Simulation summary

## Mg2HfV (space group #139)
r2SCAN results
formation energy from the elements: 0.09 eV atom⁻¹

## Fe3Sc5O12 (space group #157)
r2SCAN results
formation energy from the elements: -2.99 eV atom⁻¹

## NaCa2CuS3 (space group #160)
HSE06 results
calculated VBM–CBM gap: 2.52 eV

## Ta2Ga4Ge (space group Cmcm), no spin
r2SCAN results
V/N: 15.8 Å3/atom